Computed values

Formula; System; Theory; Remark; Result
hydroxylated (101) face of α-cristobalite SiO2 with 4.9 OH nm⁻² present as single silanols; band of the Hf-O stretch of OH bonded to Hf (one mode per cell) at the reacting site before the step Hf-O-H* + Hf(NMe2)4 → Hf-O-Hf(NMe2)3* + HNMe2 (earlier: HfCl4 binds at O-H and loses Cl as HCl, then H2O replaces the grafted group's Cl with OH, releasing HCl (three times)), slab model with a cell area of 1.6 nm²; r2SCAN+rVV10; "not checked against measurements; less sure, as it couples to atoms that were held"; IR intensity per cell from the dynamic dipole normal to the surface 100 km/mol
bare Mo(110); "band of the antisymmetric deformation of CH3 bonded to N (the higher in wavenumber of 2 such; 2 modes per cell) at the reacting site before the step NMe2* → NMe* + CH3* (earlier: NMe2 is adsorbed alone), 1.1 nm² cell"; DFT-PBEsol; not checked against measurements; IR intensity per cell from the dynamic dipole normal to the surface 9.3 km/mol
Si(111), with one OH on each top Si atom; band of the O-H stretch of OH bonded to Si (8 modes per cell) at the reacting site before the step O-H* + HfCl4 → O-HfCl3* + HCl, 1.2 nm² cell; rev-vdW-DF2; "not checked against measurements; an idealized termination"; IR intensity per cell from the dynamic dipole normal to the surface 110 km/mol
β-Si3N4(0001) covered with NH2 (6.0 nm⁻²) and NH (6.0 nm⁻²); "band of the symmetric Si-N stretch of NH bonded to two Si (mixed with the motion of the slab's own bonds; bend of SiH bonded to two Cl and N; one mode per cell) at the reacting site after the step N-H* + SiHCl3 → N-SiHCl2* + HCl, slab model with a cell area of 1.5 nm²"; DFT-PBEsol; "not checked against measurements; the product may have lower forms; less sure, as it couples to atoms that were held; rough, from few k-points"; IR intensity per cell summed over both in-plane directions 93 km/mol
amorphous HfO2 surface carrying 6.7 × 10¹⁴ OH/cm²; band of the umbrella of CH3 bonded to Si (3 modes per cell) at the reacting site after the step O-H* + SiMe3(NMe2) → O-SiMe3* + HNMe2, slab model with a cell area of 1.2 nm²; DFT-PBEsol; "not checked against measurements; one small patch, and a learned potential made the glass; the product may have lower forms; rough, from few k-points"; IR intensity per cell summed over both in-plane directions 110 km/mol
amorphous InGaZnO4 with 6.9 OH per nm²; "band of the bend of OH bonded to Ga and Ti (the lower in wavenumber of 2 such; one mode per cell) at the reacting site after the step O-H* + TiCl4 → O-TiCl3* + HCl, 1.2 nm² cell"; DFT-PBEsol; "not checked against measurements; one small patch, and a learned potential made the glass; the product may have lower forms; rough, from few k-points"; IR intensity per cell summed over both in-plane directions 64 km/mol
bare α-Al2O3(0001); "band of the Mo-O stretch of O bonded to two Al and Mo (mixed with the skeletal bend at Al bonded to six O; one mode per cell) at the reacting site after the step MoF6 → MoF5* + F*, 1.4 nm² cell"; r2SCAN+rVV10; "not checked against measurements; the product may have lower forms"; IR intensity per cell from the dynamic dipole normal to the surface 31 km/mol
AlN(10-10) slab with a single H adsorbed on every top-layer N and a single OH on every top-layer Al; "band of the bend of NH bonded to three Al (the 3rd highest in wavenumber of 3 such; 2 modes per cell) at the reacting site after the step O-H* + MoO2Cl2 → O-MoO2Cl* + HCl, slab model with a cell area of 0.9 nm²"; r2SCAN+rVV10; "not checked against measurements; the product may have lower forms"; IR intensity per cell from the dynamic dipole normal to the surface 30 km/mol